Computed values

compound	symmetry	case	method	result
TiMo2Si3Ge3	C2	+2.4% uniaxial strain along [010]	r2SCAN	longest distance from Si to its first shell of neighbours 2.876 Å; mean transverse strain -0.391 %
monoclinic LaRuPbSi	P2_1/m	-1% [010] uniaxial strain	r2SCAN	longest distance from Si to its first shell of neighbours 2.703 Å; mean transverse strain 0.302 %
orthorhombic TiNi2Si6	Immm	+1% isotropic strain within the (010) plane	r2SCAN	longest distance from Si to its first shell of neighbours 2.817 Å; strain normal to the (010) plane -0.921 %
orthorhombic Sr4Sn3Si	Pmm2	+1.5% [001] uniaxial strain	r2SCAN	longest distance from Si to its first shell of neighbours 2.782 Å; mean transverse strain -0.279 %
monoclinic La4ZnCd2HgSi4	C2	at a pressure of 3 GPa	r2SCAN	longest distance from Si to its first shell of neighbours 2.558 Å; change in volume -3.588 %
orthorhombic HfZr3Mo2Si4	Amm2	+2% isotropic strain within the (001) plane	r2SCAN	longest distance from Si to its first shell of neighbours 2.841 Å; strain normal to the (001) plane -1.237 %
monoclinic Sn4GeSi3	Cm	+0.8% isotropic strain within the (001) plane	r2SCAN	longest distance from Si to its first shell of neighbours 2.696 Å; strain normal to the (001) plane -0.578 %
orthorhombic HfNb2Pd15Si3	Cmmm	-1.6% [010] uniaxial strain	r2SCAN	longest distance from Si to its first shell of neighbours 2.450 Å; mean transverse strain 0.500 %
orthorhombic SiSe2	Ibam	+3% isotropic strain within the (001) plane	r2SCAN+D3(BJ)	longest distance from Si to its first shell of neighbours 2.282 Å; strain normal to the (001) plane -0.089 %
orthorhombic TiIrSi	Pnma	at a pressure of 5 GPa	r2SCAN	longest distance from Si to its first shell of neighbours 2.697 Å; change in volume -2.105 %
coesite (SiO2)	C2/c	-2.4% [001] uniaxial strain	HSE06	longest distance from Si to its first shell of neighbours 1.621 Å
HfTi3Si2Ge2	Pm	+0.5% uniaxial strain along [001]	r2SCAN	longest distance from Si to its first shell of neighbours 2.789 Å; mean transverse strain -0.136 %